According to r²SCAN, Ba3CuRu2O9 in C2/m, No. 12 has a formation energy relative to the convex hull of 15 meV atom⁻¹, an E_coh per atom of 5.20 eV atom⁻¹ and a density of 6.95 g/cm^3.
At the r²SCAN+rVV10 level, Al2Si2O5(OH)4 in Cc shows a formation energy relative to the convex hull of 9 meV atom⁻¹, an E_coh per atom of 5.53 eV atom⁻¹ and a density of 2.66 g/cm^3. In experiments on Al2Si2O5(OH)4 (Cc), the density is 2.6 g/cm³ (nacrite).